Q: What does r2SCAN+rVV10 give for Bi2In2Se5 [P-3m1] (remark: with spin-orbit coupling)?
A: The formation energy with respect to competing phases is 64 meV/atom.

Q: What does r2SCAN+rVV10 give for BiDySe3 [Pnma]?
A: The formation energy with respect to competing phases is 15 meV/atom.

Q: What does r2SCAN+rVV10 give for MoSn7Mg8Cu16Te32 [I-42m] (remark: with spin-orbit coupling)?
A: The formation energy with respect to competing phases is 56 meV/atom.

Q: What does r2SCAN+rVV10 give for Sr2AuP [P21/m] (remark: with spin-orbit coupling)?
A: The formation energy with respect to competing phases is 42 meV/atom.

Task: estimate the DFT-HSE06 result for Zr16CdPb15O48 [Imm2] (remark: with spin-orbit coupling).
Answer: formation energy with respect to competing phases 67 meV/atom

Task: estimate the r2SCAN+rVV10 result for ordered In2Se0.5S2.5 [P3m1].
Answer: formation energy with respect to competing phases 24 meV/atom

Task: estimate the DFT-r2SCAN result for TcBi17Y6O36 [P1] (remark: with spin-orbit coupling).
Answer: formation energy with respect to competing phases 109 meV/atom

Q: What does DFT-r2SCAN give for ThGdTe6 [Amm2]?
A: The formation energy with respect to competing phases is 20 meV/atom and the DOS at the Fermi level is 0.22 per eV per atom.

Task: estimate the DFT-r2SCAN result for BiScO3 (bismuth scandate) [R3c] (remark: with spin-orbit coupling).
Answer: formation energy with respect to competing phases 32 meV/atom

Q: What does DFT-r2SCAN give for AgGe3Te4 [Pm] (remark: with spin-orbit coupling)?
A: The formation energy with respect to competing phases is 51 meV/atom.

Task: estimate the HSEsol result for GaBi8Y7Ca8Se32 [Cm] (remark: with spin-orbit coupling).
Answer: formation energy with respect to competing phases 51 meV/atom

Q: What does DFT-r2SCAN give for Ti2ScN2 [R-3m]?
A: The formation energy with respect to competing phases is 48 meV/atom and the DOS at the Fermi level is 0.55 per eV per atom.

Task: estimate the DFT-r2SCAN result for BiNd3O6 [Ia-3] (remark: with spin-orbit coupling).
Answer: formation energy with respect to competing phases 52 meV/atom

Q: What does DFT-r2SCAN give for AuLaSb2 [P4/nmm] (remark: with spin-orbit coupling)?
A: The formation energy with respect to competing phases is 48 meV/atom.

Q: What does DFT-r2SCAN give for Ga23Zn24BiO24N24 [Cm] (remark: with spin-orbit coupling)?
A: The formation energy with respect to competing phases is 97 meV/atom.

Task: estimate the r2SCAN+rVV10 result for CdCuAgSiTe4 [I-4].
Answer: formation energy with respect to competing phases 7 meV/atom